A sheet of H2CoO2 (P-3m1) (3 layers) was studied in rev-vdW-DF2, where its height difference Δz between the highest and lowest atoms equals 13.34 angstrom and its average interlayer distance d equals 4.623 angstrom.
P_Te in a sheet of In2TeSe (doped with 25% phosphorus) was studied in GGA-PBE, where its height difference Δz between the highest and lowest atoms equals 5.453 angstrom, its mean dopant–neighbour distance over the 3 closest atoms equals 2.528 angstrom and its per-atom area change ΔA/A0 equals -0.406 %.
Within GGA-PBEsol, Vac_Se (q = 0) (site 3 of 3) in a sheet of Ge2SSe3 (36-site supercell) is found to have a height difference Δz between the highest and lowest atoms of 3.079 angstrom, an average outward movement of the atoms coordinating the defect site of 0.273 angstrom and a greatest distance moved by any host atom of 0.277 angstrom.
A neutral Se-on-Ga antisite in a sheet of GaSe (36-atom cell) was studied in GGA-PBEsol, where its height difference Δz between the highest and lowest atoms equals 4.929 angstrom, its average outward movement of the atoms coordinating the defect site equals 0.208 angstrom and its greatest distance moved by any host atom equals 0.237 angstrom.
A neutral Nb vacancy in a sheet of NbWS4 (36-atom cell) was studied in GGA-PBE, where its height difference Δz between the highest and lowest atoms equals 3.209 angstrom, its average outward movement of the atoms coordinating the defect site equals 0.057 angstrom and its greatest distance moved by any host atom equals 0.094 angstrom.
Within GGA-PBEsol, Vac_Se (q = 0) (site 2 of 4) in a sheet of WNbTaSe4S2 (27-site supercell) is found to have a height difference Δz between the highest and lowest atoms of 3.573 angstrom, an average outward movement of the atoms coordinating the defect site of 0.137 angstrom and a greatest distance moved by any host atom of 0.337 angstrom.
Vac_Se (q = 0) (site 2 of 3) in a sheet of antimony selenide (30-site supercell) was studied in GGA-PBE, where its height difference Δz between the highest and lowest atoms equals 5.858 angstrom, its average outward movement of the atoms coordinating the defect site equals -0.129 angstrom and its greatest distance moved by any host atom equals 0.323 angstrom.
Within r²SCAN, In_Ge (q = 0) in a sheet of GeIn2Te4 (28-site supercell) is found to have a height difference Δz between the highest and lowest atoms of 10.47 angstrom.
Within GGA-PBEsol, a slab model of the (001) surface of lithium nitride hydride (ca. 10 Å thick, outermost lithium exchanged for copper) is found to have a height difference Δz between the highest and lowest atoms of 8.805 angstrom and a nearest-neighbor distance between a substituted site and the rest of the film of 1.759 angstrom.
Vac_S (q = 0) in a sheet of HfWSTe3 (36-site supercell) was studied in GGA-PBEsol, where its height difference Δz between the highest and lowest atoms equals 4.031 angstrom, its average outward movement of the atoms coordinating the defect site equals -0.083 angstrom and its greatest distance moved by any host atom equals 0.180 angstrom.
S_W (q = 0) in a sheet of tungsten disulfide (36-site supercell) was studied in GGA-PBEsol, where its height difference Δz between the highest and lowest atoms equals 3.161 angstrom, its average outward movement of the atoms coordinating the defect site equals 0.046 angstrom and its greatest distance moved by any host atom equals 0.095 angstrom.
Within GGA-PBE, a neutral Bi vacancy in a sheet of Bi2Se3 (35-atom cell) is found to have a height difference Δz between the highest and lowest atoms of 7.048 angstrom, an average outward movement of the atoms coordinating the defect site of 0.070 angstrom and a greatest distance moved by any host atom of 0.139 angstrom.
A neutral Te-on-Sb antisite in a sheet of Sb2Te3 (35-atom cell) was studied in GGA-PBE, where its height difference Δz between the highest and lowest atoms equals 7.431 angstrom, its average outward movement of the atoms coordinating the defect site equals -0.003 angstrom and its greatest distance moved by any host atom equals 0.043 angstrom.
Within GGA-PBE, C substituting for N in a sheet of BN (6.25% C) is found to have a height difference Δz between the highest and lowest atoms of 0.000 angstrom, a mean dopant–neighbour distance over the 3 closest atoms of 1.514 angstrom and a per-atom area change ΔA/A0 of 0.979 %.
A 2D sheet of brucite-type H2NiO2 (3 ML) was studied in r2SCAN+rVV10, where its height difference Δz between the highest and lowest atoms equals 12.88 angstrom and its average interlayer distance d equals 4.465 angstrom.
Within GGA-PBE, a neutral Se vacancy in a sheet of In2SeS (36-atom cell) is found to have a height difference Δz between the highest and lowest atoms of 5.500 angstrom, an average outward movement of the atoms coordinating the defect site of -0.281 angstrom and a greatest distance moved by any host atom of 0.338 angstrom.
Vac_Te (q = 0) (next to 6 Sb) in a sheet of GST124 (28-site supercell) was studied in GGA-PBE, where its height difference Δz between the highest and lowest atoms equals 11.22 angstrom, its average outward movement of the atoms coordinating the defect site equals -0.124 angstrom and its greatest distance moved by any host atom equals 0.547 angstrom.
Within GGA-PBE, a neutral W vacancy (site 2 of 2) in a sheet of W2MoS6 (27-atom cell) is found to have a height difference Δz between the highest and lowest atoms of 3.136 angstrom, an average outward movement of the atoms coordinating the defect site of 0.028 angstrom and a greatest distance moved by any host atom of 0.052 angstrom.
Within GGA-PBE, La substituting for Sr in a sheet of Sr2CuO2I2 (12.5% La) is found to have a height difference Δz between the highest and lowest atoms of 6.897 angstrom, a mean dopant–neighbour distance over the 4 closest atoms of 2.446 angstrom and a per-atom area change ΔA/A0 of 0.957 %.
A neutral Mo-on-S antisite in a sheet of MoS2 (36-atom cell) was studied in r²SCAN, where its height difference Δz between the highest and lowest atoms equals 3.525 angstrom, its average outward movement of the atoms coordinating the defect site equals 0.034 angstrom and its greatest distance moved by any host atom equals 0.112 angstrom.
Within r²SCAN, a slab model of the (111) surface of calcium fluoride (slab thickness of about 9 Å) (remark: doubtful) is found to have a height difference Δz between the highest and lowest atoms of 7.958 angstrom.
Vac_Te (q = 0) (next to 1 Hf and 2 Pt) in a sheet of PtHfSe2Te2 (36-site supercell) was studied in GGA-PBEsol, where its height difference Δz between the highest and lowest atoms equals 3.670 angstrom, its average outward movement of the atoms coordinating the defect site equals -0.077 angstrom and its greatest distance moved by any host atom equals 0.648 angstrom.
Within GGA-PBEsol, Ca_Y in a sheet of InYSSe2 (doped with 14.3% calcium) is found to have a height difference Δz between the highest and lowest atoms of 6.362 angstrom, a mean dopant–neighbour distance over the 3 closest atoms of 2.663 angstrom and a per-atom area change ΔA/A0 of -0.485 %.
Vac_Se (q = 0) (site 1 of 5) in a sheet of Sn3SSe5 (27-site supercell) was studied in GGA-PBEsol, where its height difference Δz between the highest and lowest atoms equals 3.554 angstrom, its average outward movement of the atoms coordinating the defect site equals 0.120 angstrom and its greatest distance moved by any host atom equals 0.510 angstrom.
Within GGA-PBE, a slab model of the (110) surface of CoGa (ca. 12 Å thick, outermost gallium exchanged for hafnium) (remark: doubtful) is found to have a height difference Δz between the highest and lowest atoms of 10.83 angstrom.
A 2D sheet of Hf2P3I3 (Pm, #6) (3 ML) was studied in PBE+D3(BJ), where its height difference Δz between the highest and lowest atoms equals 24.82 angstrom.
P_O in a sheet of H2CdO2 (doped with 12.5% phosphorus) was studied in LDA, where its height difference Δz between the highest and lowest atoms equals 5.057 angstrom, its mean dopant–nearest-neighbour distance equals 1.430 angstrom and its per-atom area change ΔA/A0 equals 2.503 %.
Nb substituting for Hf (next to 2 S, 2 Se and 2 Te) in a sheet of Hf2SSe2Te (8.33% Nb) was studied in r²SCAN, where its height difference Δz between the highest and lowest atoms equals 3.389 angstrom, its mean dopant–neighbour distance over the 6 closest atoms equals 2.657 angstrom and its per-atom area change ΔA/A0 equals -1.224 %.
A slab model of the (001) surface of PtMo (film thickness ca. 10 Å, Miller–Bravais indices {10-10} in the hexagonal parent, Ag substitution at the outermost Pt positions) was studied in LDA (remark: doubtful), where its height difference Δz between the highest and lowest atoms equals 8.358 angstrom.
Vac_S (q = 0) (site 5 of 5) in a sheet of W3S5Se (27-site supercell) was studied in GGA-PBEsol, where its height difference Δz between the highest and lowest atoms equals 3.421 angstrom, its average outward movement of the atoms coordinating the defect site equals -0.032 angstrom and its greatest distance moved by any host atom equals 0.078 angstrom.
Vac_S (q = 0) in a sheet of gallium(II) sulfide (36-site supercell) was studied in GGA-PBEsol, where its height difference Δz between the highest and lowest atoms equals 4.868 angstrom, its average outward movement of the atoms coordinating the defect site equals -0.241 angstrom and its greatest distance moved by any host atom equals 0.286 angstrom.
Within GGA-PBEsol, As_Te (next to 3 Sb) in a sheet of BiSbSTe2 (doped with 25% arsenic) is found to have a height difference Δz between the highest and lowest atoms of 7.086 angstrom, a mean dopant–neighbour distance over the 3 closest atoms of 2.721 angstrom and a per-atom area change ΔA/A0 of -4.291 %.